Computed values

1. copper at the Σ5 (310)[001] symmetric tilt grain boundary in fcc rhodium, 1 solute atom per 0.91 nm²: r2SCAN (remark: not checked against measurements) FS segregation energy with the solute staying at the site exposed by cleavage, substitutional site in bulk Rh as zero (negative = bound) -0.24 eV
2. Al at the Rh/TiN coincidence phase boundary with (111) planes facing each other and N-terminated TiN, 1.00 nm² of interface per solute atom, surface cell ratio 16:13, relative rotation 13.9°, residual TiN strain -0.4% / -0.4%: r2SCAN (remark: not checked against measurements; an idealized interface, with no sites tried inside the TiN; the host has moments that may be an artifact) solute free-surface segregation energy, Rh fracture surface vs bulk Rh substitutional site (negative if favourable) -0.34 eV